DFT results

B1 NaH / DFT (PBEsol) / a-axis lattice constant 4.791 angstrom / ρ 1.450 g/cm³ / average nearest-neighbor distance 2.395 angstrom / average distance between H and its 6 nearest neighbours 2.395 angstrom; vs experiment: a = 4.88 Å (rock salt, X-ray diffraction), density 1.36 g/cm³ (rock-salt)
4H-SiC in P63mc, Ga substituting for Si (site 2 of 2), 1 in 16 / MS2 (remark: doubtful: it includes the strain energy of another functional's geometry) / substitution energy E_sub 2.66 eV
CdCl2-type NiCl2 in R-3m, sheet, 3 layers / PBE+D2 / VBM depth below vacuum 6.46 eV
wurtzite AlN(10-10) surface, 13.5 Å thick layer / revTPSS / electron affinity 2.79 eV; vs experiment: AlN (P63mc): electron affinity 1.9 eV
monoclinic SnSi3Ge3C in Cm / DFT (PBE) / N(E) within ~0.4 eV of E_F 0.167 states/eV per atom
cubic HfOS(001) surface in P2_13, 11.3 Å thick layer / DFT (PBEsol) / electron affinity 3.00 eV
orthorhombic AuCuCd2Pb2(110) surface in F222, 9.5 Å thick layer / DFT (PBE) / specific surface energy 0.44 J/m²
rhombohedral ScInF6(10-10) surface in R-3, 8.1 Å thick layer / r2SCAN meta-GGA (remark: doubtful: the cells may differ in a second way, such as a distortion that only some of them made, so their differences needn't come from the stated change) / specific surface energy 0.93 J/m²